Simulation summary

Calculations on B on Si's site next to a vacancy of C in 4H-SiC (space group P63mc) (4H polytype, charge 0, spin 1/2, on the hexagonal site of C and the quasi-cubic site of Si, about Cs symmetry, nucleus: C with 4 Si at 1.88 Å, 1.88 Å from the atom with the most spin, mean of 2 alike) with DFT-HSE06 yield an isotropic ¹³C hyperfine coupling constant of 12.5 MHz, an anisotropic ¹³C HFC A_aniso (A∥ = A_iso + 2A_aniso) of 3.43 MHz, a net spin within the atom's Voronoi cell of 0.036 electrons, a site-projected net spin of s character (PAW sphere) of 0.002 electrons and a PAW-sphere p spin population of the atom of 0.013 electrons.